Computed values

Crystal & Symmetry & Case & Functional & Remark & Result \\
\hline
Fe-Co-Pt-Ni compound Fe2Co3Pt2Ni & #5 & point defect B_Ni, substitution level 1/4 & HSE12s & doubtful: the cells may be in different spin or electronic states, so their differences needn't come from the stated change & density of states within about 0.4 eV of the Fermi energy 0.268 states/eV per atom; spin polarization near the Fermi level -20.30 %; net μ_spin per cell 57.05 Bohr magnetons; maximum site-projected spin moment 3.564 Bohr magnetons \\
Sc-Ni-Cu compound ScNiCu & #107 & (110) face, film thickness 11.3 Å & DFT (LDA) & - & electron work function 3.87 eV \\
Rb6Tl3AsP2 & #5 & - & DFT-PBEsol & doubtful & electron band mass 0.39 m0 \\
Co2WSi2 & I4/mmm & Nb substituting for W, 1 in 5 & DFT-HSE06 & - & substitution energy E_sub -2.44 eV \\
Sr2CaPd4Sb3 & C222 & In substituting for Pd (site 2 of 3), 1 in 12 & DFT-r2SCAN & - & density of states within about 0.4 eV of the Fermi energy 0.386 states/eV per atom \\
UNi4Zn & F-43m & Li substituting for Zn, 1 in 4 & DFT-r2SCAN & - & unit-cell edge length a 6.787 Å; average nearest-neighbor distance at the 16-coordinate dopant site 2.836 Å; ΔV_atom/V_atom -0.224 % \\
Co-Cu compound Co5Cu2 & #166 & (11-20) face, film thickness 3.7 Å & DFT-PBEsol & - & net magnetization 1.29 μB per atom \\
Co-Ni compound Co3Ni & #166 & - & MEAM (force field) & - & c44 79.32 GPa; Voigt-Reuss-Hill Poisson ratio ν_VRH 0.310; polycrystalline longitudinal elastic wave velocity v_l 6.029 km/s; transverse acoustic velocity v_T in polycrystalline form 3.160 km/s; θ_D from elastic constants 473.0 K \\
Ba-Zn-Al-Sn compound BaZn2AlSn & #107 & (100) face, film thickness 9.2 Å & DFT-PBEsol & - & electron work function 3.60 eV \\
Ca3ZnAl3Ge2 (calcium zinc aluminum germanide) & #189 & (10-10) face, film thickness 6.0 Å & BEEF-vdW & - & electron work function 3.52 eV \\
SrAg6F8 (strontium silver fluoride) & #148 & point defect O_F (7-fold site), substitution level 1/24 & DFT (LDA) & doubtful: it includes the strain energy of another functional's geometry & substitution energy E_sub 1.91 eV \\
MgLa2CoO6 & R-3 & - & PBEsol+DMFT & - & largest paramagnetic-state d-shell local moment at long times 0.987 Bohr magnetons; largest instantaneous d-shell magnetic moment 1.532 Bohr magnetons \\
CaHfO3 (calcium hafnium oxide) & #148 & (0001) face, film thickness 10.1 Å & r2SCAN+D3(BJ) & - & specific surface energy 1.17 J m-2 \\
In2BiO5 & C2/c & N substituting for O (next to 2 Bi and 2 In), 1 in 20 & DFT-HSE06 & - & substitution energy E_sub 3.06 eV \\
Ga3Al2PSb4 & #160 & - & DFT-PBEsol & - & density of states within about 0.2 eV of the Fermi energy 0.039 states/eV per atom; shear modulus (VRH average) 30.90 GPa; Young's modulus (Voigt–Reuss–Hill average) 78.30 GPa; c11 99.74 GPa; c12 35.42 GPa; c13 30.01 GPa \\
KZnP (potassium zinc phosphide) & #194 & point defect Ge_P, substitution level 1/8 & GAM & doubtful: the moment doesn't fit the electron count, so bands are partly filled on this k-mesh & net μ_spin per cell 0.556 Bohr magnetons; maximum site-projected spin moment 0.124 Bohr magnetons \\
InAl3BAs5 & #160 & - & PET-OMAD-S (machine-learned potential) & - & frequency of the lowest Γ-point optical mode (negative values denote imaginary frequencies) 34.95 cm⁻¹ \\
RbAsO2 & #57 & point defect V_Rb[0], pure-element reservoirs, 32-atom supercell & PET-OMat-S (machine-learned potential) & - & formation energy 3.00 eV \\
MgPb2I6 & C2/m & sheet, 2 layers & HSE06+D3 & - & cleaving energy 0.12 J m-2 \\
Pd3PtSi4 (palladium platinum silicide) & #6 & - & DFT-PBEsol & - & polycrystalline longitudinal elastic wave velocity v_l 5.542 km/s; transverse acoustic velocity v_T in polycrystalline form 2.851 km/s; θ_D from elastic constants 388.7 K \\
Au-Cu compound AuCu & #166 & point defect Pt_Au, substitution level 1/16 & DFT-PBEsol & - & substitution energy E_sub -0.26 eV \\
YGaAl6N8 (yttrium gallium aluminum nitride) & #111 & point defect Cu_i[0], cell size N_atoms = 32 & DFT-HSE06 & - & calculated largest spacing between adjacent energy levels near the Fermi level 3.663 eV; calculated HOMO-LUMO gap 0.000 eV \\
Mg2La3Pt2AuIn(010) surface & #38 & film thickness 19.7 Å & DFT-r2SCAN & - & density of states within about 0.2 eV of the Fermi energy 0.734 states/eV per atom \\
CuGeSiP3 & #8 & - & PET-OMAD-S (machine-learned potential) & - & bulk elastic modulus 94 GPa \\